The reaction MoO2Cl* + H2 → MoHOCl(OH)* on hydroxylated monoclinic ZrO2(-111), with 4.5 bridging OH per nm², carrying the product of O-H* + MoO2Cl2 → O-MoO2Cl* + HCl (1.33 nm² cell) was studied in r2SCAN+rVV10 (remark: the precursor's own reaction is doubtful), where its length of the new H-O bond in the product equals 0.96 Å and its length of the new Mo-H bond in the product equals 1.69 Å.
The reaction MoO2Cl* + H2 → MoHOCl(OH)* on amorphous HfO2 with an OH density of 6.7 per nm², holding the product of O-H* + MoO2Cl2 → O-MoO2Cl* + HCl (1.19 nm² cell) was studied in r2SCAN+rVV10 (remark: one patch of a glass that a learned potential made), where its length of the new H-O bond in the product equals 0.96 Å and its length of the new Mo-H bond in the product equals 1.72 Å.
Within r2SCAN+rVV10, the reaction C6H11* + H2O → C6H12O + H* at a full inhibitor layer of 3-hexyne (bound by hexyne + H* → C6H11*; 2.8 per nm²) on OH-covered Cu2O(100) (5.6 bridging OH per nm²), a model for native Cu oxide (1.43 nm² cell) is found to have a length of the new H-O bond in the product (shorter of two) of 0.97 Å and a length of the new H-O bond in the product (longer of two) of 0.97 Å.
Within r2SCAN+rVV10, the reaction N-H* + RuO4 → N* and (RuO4·H)* on TiN(111), with a full layer of NH in the places of the next N (0.93 nm² cell) is found to have a length of the new H-O bond in the product of 0.98 Å.